r²SCAN gives Sc3Te in Cmcm a Curie–Weiss temperature of 84 K.